First-principles data

crystal & system & method & remark & nuclear quadrupole coupling constant C_Q of ¹⁷O [MHz] \\
\hline
low-density amorphous InGaZnO$_{4}$ (4.75 g/cm³) & O atom (bonded to 2 Ga and 1 Zn at 1.85 to 2.08 Å), sample 6, generated by quenching, no defect introduced & r2SCAN with semicore states & such values missed their lab check; a learned potential made the glass & 4.87 \\